{"formula": "ZnKRb2Cl5", "sg": "I4/mcm, tetragonal", "xc": "r2SCAN + spin-orbit coupling", "magnitude of the valence-band spin splitting [meV]": 0.00, "linear spin-splitting coefficient for holes [eV Å]": 0.00, "conduction band spin-splitting energy [meV]": 0.00, "spin-splitting coefficient α_CB [eV Å]": 0.00}
{"formula": "GeSi", "sg": "C2/m, monoclinic", "xc": "r2SCAN + spin-orbit coupling", "magnitude of the valence-band spin splitting [meV]": 0.00, "linear spin-splitting coefficient for holes [eV Å]": 0.00, "conduction band spin-splitting energy [meV]": 0.00, "spin-splitting coefficient α_CB [eV Å]": 0.00}
{"formula": "MoNCl3", "sg": "P-1, triclinic", "xc": "r2SCAN + spin-orbit coupling", "magnitude of the valence-band spin splitting [meV]": 0.00, "linear spin-splitting coefficient for holes [eV Å]": 0.00, "conduction band spin-splitting energy [meV]": 0.00, "spin-splitting coefficient α_CB [eV Å]": 0.00}
{"formula": "SnCsSbF6", "sg": "P3, trigonal", "xc": "r2SCAN + spin-orbit coupling", "magnitude of the valence-band spin splitting [meV]": 0.00, "conduction band spin-splitting energy [meV]": 56}
{"formula": "PdK2Br4Cl2", "sg": "C2/m, monoclinic", "xc": "r2SCAN + spin-orbit coupling", "magnitude of the valence-band spin splitting [meV]": 0.00, "linear spin-splitting coefficient for holes [eV Å]": 0.00, "conduction band spin-splitting energy [meV]": 0.00, "spin-splitting coefficient α_CB [eV Å]": 0.00}
{"formula": "Cd4HgSe5", "sg": "P3m1, trigonal", "xc": "r2SCAN + spin-orbit coupling", "magnitude of the valence-band spin splitting [meV]": 0.00, "conduction band spin-splitting energy [meV]": 0.00, "spin-splitting coefficient α_CB [eV Å]": 0.11}
{"formula": "Ba2NH", "sg": "R-3m", "xc": "r2SCAN + spin-orbit coupling", "magnitude of the valence-band spin splitting [meV]": 0.00, "linear spin-splitting coefficient for holes [eV Å]": 0.00, "conduction band spin-splitting energy [meV]": 0.00, "spin-splitting coefficient α_CB [eV Å]": 0.00}
{"formula": "GeO2", "sg": "Fddd, orthorhombic", "xc": "r2SCAN + spin-orbit coupling", "magnitude of the valence-band spin splitting [meV]": 0.00, "linear spin-splitting coefficient for holes [eV Å]": 0.00, "conduction band spin-splitting energy [meV]": 0.00, "spin-splitting coefficient α_CB [eV Å]": 0.00}
{"formula": "K6OSe2", "sg": "P-3m1, trigonal", "xc": "r2SCAN + spin-orbit coupling", "magnitude of the valence-band spin splitting [meV]": 0.00, "linear spin-splitting coefficient for holes [eV Å]": 0.00, "conduction band spin-splitting energy [meV]": 0.00, "spin-splitting coefficient α_CB [eV Å]": 0.00}
{"formula": "CsKNbSe2S", "sg": "C2/m", "xc": "r2SCAN + spin-orbit coupling", "magnitude of the valence-band spin splitting [meV]": 0.00, "linear spin-splitting coefficient for holes [eV Å]": 0.00, "conduction band spin-splitting energy [meV]": 0.00, "spin-splitting coefficient α_CB [eV Å]": 0.00}
{"formula": "C9H10N2O4", "sg": "P-1, triclinic", "xc": "r2SCAN + spin-orbit coupling", "magnitude of the valence-band spin splitting [meV]": 0.00, "linear spin-splitting coefficient for holes [eV Å]": 0.00, "conduction band spin-splitting energy [meV]": 0.00, "spin-splitting coefficient α_CB [eV Å]": 0.00}
{"formula": "C3H10NO3P", "sg": "P21", "xc": "r2SCAN + spin-orbit coupling", "magnitude of the valence-band spin splitting [meV]": 0.00, "conduction band spin-splitting energy [meV]": 0.00}
{"formula": "CdCeI6", "sg": "P-31m, trigonal", "xc": "r2SCAN + spin-orbit coupling", "magnitude of the valence-band spin splitting [meV]": 0.00, "linear spin-splitting coefficient for holes [eV Å]": 0.00, "conduction band spin-splitting energy [meV]": 0.00, "spin-splitting coefficient α_CB [eV Å]": 0.00}
{"formula": "Ba2TiS4", "sg": "P21/m", "xc": "r2SCAN + spin-orbit coupling", "magnitude of the valence-band spin splitting [meV]": 0.00, "linear spin-splitting coefficient for holes [eV Å]": 0.00, "conduction band spin-splitting energy [meV]": 0.00, "spin-splitting coefficient α_CB [eV Å]": 0.00}
{"formula": "ThBaNa2Te4", "sg": "P2/m, monoclinic", "xc": "r2SCAN + spin-orbit coupling", "magnitude of the valence-band spin splitting [meV]": 0.00, "linear spin-splitting coefficient for holes [eV Å]": 0.00, "conduction band spin-splitting energy [meV]": 0.00, "spin-splitting coefficient α_CB [eV Å]": 0.00}
{"formula": "BiSc3B4O12", "sg": "R32, rhombohedral", "xc": "r2SCAN + spin-orbit coupling", "magnitude of the valence-band spin splitting [meV]": 0.00, "conduction band spin-splitting energy [meV]": 150}
{"formula": "SnRb2I6", "sg": "Fm-3m, cubic", "xc": "r2SCAN + spin-orbit coupling", "magnitude of the valence-band spin splitting [meV]": 0.00, "linear spin-splitting coefficient for holes [eV Å]": 0.00, "conduction band spin-splitting energy [meV]": 0.00, "spin-splitting coefficient α_CB [eV Å]": 0.00}
{"formula": "Cs2AgAuCl6", "sg": "I4/mmm", "xc": "r2SCAN + spin-orbit coupling", "magnitude of the valence-band spin splitting [meV]": 0.00, "linear spin-splitting coefficient for holes [eV Å]": 0.00, "conduction band spin-splitting energy [meV]": 0.00, "spin-splitting coefficient α_CB [eV Å]": 0.00}
{"formula": "ZnMg2BN3", "sg": "P6_3/mmc, hexagonal", "xc": "r2SCAN + spin-orbit coupling", "magnitude of the valence-band spin splitting [meV]": 0.00, "linear spin-splitting coefficient for holes [eV Å]": 0.00, "conduction band spin-splitting energy [meV]": 0.00, "spin-splitting coefficient α_CB [eV Å]": 0.00}
{"formula": "Rb6IBr5", "sg": "C2/m, monoclinic", "xc": "r2SCAN + spin-orbit coupling", "magnitude of the valence-band spin splitting [meV]": 0.00, "linear spin-splitting coefficient for holes [eV Å]": 0.00, "conduction band spin-splitting energy [meV]": 0.00, "spin-splitting coefficient α_CB [eV Å]": 0.00}
{"formula": "C12H12CdI2N6", "sg": "P-1, triclinic", "xc": "r2SCAN + spin-orbit coupling", "magnitude of the valence-band spin splitting [meV]": 0.00, "linear spin-splitting coefficient for holes [eV Å]": 0.00, "conduction band spin-splitting energy [meV]": 0.00, "spin-splitting coefficient α_CB [eV Å]": 0.00}
{"formula": "NbBr2Cl2", "sg": "Immm", "xc": "r2SCAN + spin-orbit coupling", "magnitude of the valence-band spin splitting [meV]": 0.00, "linear spin-splitting coefficient for holes [eV Å]": 0.00, "conduction band spin-splitting energy [meV]": 0.00, "spin-splitting coefficient α_CB [eV Å]": 0.00}
{"formula": "Rb2SbOF5", "sg": "I4mm, tetragonal", "xc": "r2SCAN + spin-orbit coupling", "magnitude of the valence-band spin splitting [meV]": 0.00, "conduction band spin-splitting energy [meV]": 0.00}
{"formula": "Y2W2O13Te2", "sg": "P-1, triclinic", "xc": "r2SCAN + spin-orbit coupling", "magnitude of the valence-band spin splitting [meV]": 0.00, "linear spin-splitting coefficient for holes [eV Å]": 0.00, "conduction band spin-splitting energy [meV]": 0.00, "spin-splitting coefficient α_CB [eV Å]": 0.00}
{"formula": "C19H15N3OS", "sg": "P21", "xc": "r2SCAN + spin-orbit coupling", "magnitude of the valence-band spin splitting [meV]": 0.00, "conduction band spin-splitting energy [meV]": 0.00}
{"formula": "UBa2Li2N4", "sg": "C2/m, monoclinic", "xc": "r2SCAN + spin-orbit coupling", "magnitude of the valence-band spin splitting [meV]": 0.00, "linear spin-splitting coefficient for holes [eV Å]": 0.00, "conduction band spin-splitting energy [meV]": 0.00, "spin-splitting coefficient α_CB [eV Å]": 0.00}
{"formula": "Pb2OF2", "sg": "P42/nmc", "xc": "r2SCAN + spin-orbit coupling", "magnitude of the valence-band spin splitting [meV]": 0.00, "linear spin-splitting coefficient for holes [eV Å]": 0.00, "conduction band spin-splitting energy [meV]": 0.00, "spin-splitting coefficient α_CB [eV Å]": 0.00}
{"formula": "C10H8AuCl2N3O3", "sg": "C2/c", "xc": "r2SCAN + spin-orbit coupling", "magnitude of the valence-band spin splitting [meV]": 0.00, "linear spin-splitting coefficient for holes [eV Å]": 0.00, "conduction band spin-splitting energy [meV]": 0.00, "spin-splitting coefficient α_CB [eV Å]": 0.00}
{"formula": "CaMg2S3O12", "sg": "P6_3/m, hexagonal", "xc": "r2SCAN + spin-orbit coupling", "magnitude of the valence-band spin splitting [meV]": 0.00, "linear spin-splitting coefficient for holes [eV Å]": 0.00, "conduction band spin-splitting energy [meV]": 0.00, "spin-splitting coefficient α_CB [eV Å]": 0.00}
{"formula": "C10H8ClNO", "sg": "P-1", "xc": "r2SCAN + spin-orbit coupling", "magnitude of the valence-band spin splitting [meV]": 0.00, "linear spin-splitting coefficient for holes [eV Å]": 0.00, "conduction band spin-splitting energy [meV]": 0.00, "spin-splitting coefficient α_CB [eV Å]": 0.00}
{"formula": "FrBr2", "sg": "I4/mmm, tetragonal", "xc": "r2SCAN + spin-orbit coupling", "magnitude of the valence-band spin splitting [meV]": 0.00, "linear spin-splitting coefficient for holes [eV Å]": 0.00, "conduction band spin-splitting energy [meV]": 0.00, "spin-splitting coefficient α_CB [eV Å]": 0.00}
{"formula": "KSrNb2O6F", "sg": "Immm", "xc": "r2SCAN + spin-orbit coupling", "magnitude of the valence-band spin splitting [meV]": 0.00, "linear spin-splitting coefficient for holes [eV Å]": 0.00, "conduction band spin-splitting energy [meV]": 0.00, "spin-splitting coefficient α_CB [eV Å]": 0.00}